1. Ti2TaW5 (C2/m), +4.5% biaxial strain in the (001) plane: SG4 density of states within about 0.2 eV of the Fermi level 0.823 states/eV per atom, energy relative to the unstrained cell 60.24 meV/atom, mean in-plane stress, positive in tension 14.13 GPa
2. NbRuZn (P63/mmc, no. 194): vdW-DF-cx density of states within about 0.2 eV of the Fermi level 1.279 states/eV per atom
3. SnGe5C2 (R3m, no. 160), under biaxial strain of -1.5% in the (0001) plane: GFN1-xTB (tight binding) density of states within about 0.2 eV of the Fermi level 0.124 states/eV per atom, energy relative to the unstrained cell 3.601 meV/atom, mean in-plane stress, positive in tension -2.097 GPa
4. W4Ni3 (P6/mmm, no. 191): LDA density of states within about 0.2 eV of the Fermi level 1.151 states/eV per atom
5. Ir2Ni (P-3m1, no. 164): HISS density of states within about 0.2 eV of the Fermi level 0.430 states/eV per atom, spin polarisation near the Fermi level 12.97 %, largest spin moment on one atom 1.375 μB
6. VGe2 (I4/mmm, no. 139), +5.4% shear, axes [001] and [110]: PBEsol density of states within about 0.2 eV of the Fermi level 0.434 states/eV per atom, mean Fermi velocity 4.721 10⁵ m/s, energy relative to the unstrained cell 20.20 meV/atom, shear stress 8.320 GPa
7. Ag5Sn (R32, no. 155), (10-10) biaxial strain, ε∥ = +3.6%, ε⊥ = 0: MVS density of states within about 0.2 eV of the Fermi level 0.278 states/eV per atom
8. Ge3Pb5 (R3m, no. 160): r2SCAN+rVV10 density of states within about 0.2 eV of the Fermi level 0.208 states/eV per atom
9. RuAu3 (Cmmm, no. 65), in the unit cell of RuRh3: BEEF-vdW density of states within about 0.2 eV of the Fermi level 0.819 states/eV per atom, mean Fermi velocity 3.755 10⁵ m/s
10. InPtPd2 (P4/mmm, no. 123): SCAN density of states within about 0.2 eV of the Fermi level 0.736 states/eV per atom, mean Fermi velocity 3.906 10⁵ m/s
11. RuNiAl2 (Fm-3m): PBEsol density of states within about 0.2 eV of the Fermi level 0.401 states/eV per atom, mean Fermi velocity 4.461 10⁵ m/s, Drude plasma energy (mean over directions) 4.895 eV, resistivity times mean free path, ρλ (mean over directions) 12.86 10⁻¹⁶ Ω m²
12. Mg4Zn2In (R-3m), on the lattice of Mg4Au2In: LDA density of states within about 0.2 eV of the Fermi level 0.369 states/eV per atom
13. AuGaSn (F-43m): rev-vdW-DF2 density of states within about 0.2 eV of the Fermi level 0.364 states/eV per atom, mean Fermi velocity 10.44 10⁵ m/s
14. HfIr2Si2 (I4/mmm), on the lattice of HfNi2Si2: LDA density of states within about 0.2 eV of the Fermi level 0.281 states/eV per atom
15. Mg7Sn (Fm-3m, no. 225): PBEsol (remark: doubtful: the k-mesh, or the interpolation on it, may be too coarse) density of states within about 0.2 eV of the Fermi level 0.470 states/eV per atom
16. Pb2Si3Ge5 (R3m, no. 160), in the unit cell of Sn2Si3Ge5: AM05 density of states within about 0.2 eV of the Fermi level 0.134 states/eV per atom
17. MoTeS4 (P2/m, no. 10), (100) biaxial strain, ε∥ = +3%, ε⊥ = 0: OFR2 density of states within about 0.2 eV of the Fermi level 0.226 states/eV per atom, spin polarisation near the Fermi level 99.24 %, largest spin moment on one atom 1.821 μB
18. Ta3Cr (P4/mmm, no. 123), in the unit cell of Ta3W: rSCAN (remark: doubtful: the cells may be in different spin or electronic states, so their differences needn't come from the stated change) density of states within about 0.2 eV of the Fermi level 1.089 states/eV per atom, mean Fermi velocity 4.215 10⁵ m/s
19. RhPdCu6 (P4/mmm): WC (remark: doubtful) density of states within about 0.2 eV of the Fermi level 0.704 states/eV per atom
20. Ti2Mo2GeSi (P4mm, no. 99), in the unit cell of Ti2V2GeSi: r2SCAN density of states within about 0.2 eV of the Fermi level 0.553 states/eV per atom, Drude plasma energy (mean over directions) 4.914 eV, Drude plasma energy (in the basal plane) 5.558 eV, Drude plasma energy (along c) 3.265 eV, resistivity times mean free path, ρλ (mean over directions) 10.74 10⁻¹⁶ Ω m², resistivity times mean free path, ρλ (in the basal plane) 8.791 10⁻¹⁶ Ω m²
21. WRu (P4/nmm): LDA density of states within about 0.2 eV of the Fermi level 1.018 states/eV per atom
22. L10 NbIr: r2SCAN density of states within about 0.2 eV of the Fermi level 0.769 states/eV per atom, mean Fermi velocity 6.439 10⁵ m/s
23. AgSc2In (P4/mmm, no. 123), in the unit cell of MgSc2In: r2SCAN density of states within about 0.2 eV of the Fermi level 0.959 states/eV per atom, mean Fermi velocity 3.385 10⁵ m/s
24. YScCu2Ge2 (P3m1, no. 156): LDA density of states within about 0.2 eV of the Fermi level 0.197 states/eV per atom
25. Ga4AlNSb4 (R3m): PBEsol density of states within about 0.2 eV of the Fermi level 0.146 states/eV per atom
26. RuTaCN (Amm2, no. 38): AM05+SOC density of states within about 0.2 eV of the Fermi level 0.490 states/eV per atom
27. HfMoS3Te (P3m1), at 1 GPa: r2SCAN+D3(BJ) density of states within about 0.2 eV of the Fermi level 0.546 states/eV per atom
28. TaRh2Ga (P4/mmm, no. 123): r2SCAN density of states within about 0.2 eV of the Fermi level 0.447 states/eV per atom, mean Fermi velocity 6.397 10⁵ m/s, Drude plasma energy (mean over directions) 6.143 eV, Drude plasma energy (in the basal plane) 6.156 eV, Drude plasma energy (along c) 6.117 eV, resistivity times mean free path, ρλ (mean over directions) 9.416 10⁻¹⁶ Ω m²
29. ZrTiSe2Te2 (P3m1, no. 156), uniaxial strain ∥ [11-20]: +0.5%: LDA density of states within about 0.2 eV of the Fermi level 0.349 states/eV per atom
30. TiAgB (Cmcm), +2.4% biaxial strain in the (100) plane, other dimensions held: r2SCAN density of states within about 0.2 eV of the Fermi level 0.439 states/eV per atom, energy relative to the unstrained cell 15.81 meV/atom, mean in-plane stress, positive in tension 7.741 GPa
31. 1T-VS2 (P-3m1, no. 164), uniaxial strain ∥ [11-20]: +1.2%: r2SCAN+D3(BJ) density of states within about 0.2 eV of the Fermi level 0.336 states/eV per atom, mean Fermi velocity 1.369 10⁵ m/s, spin polarisation near the Fermi level 79.57 %, largest spin moment on one atom 1.111 μB, energy relative to the unstrained cell 0.961 meV/atom, uniaxial stress, positive in tension 1.491 GPa
32. Mg2LaZn3 (P6/mmm, no. 191): M06-SX density of states within about 0.2 eV of the Fermi level 0.284 states/eV per atom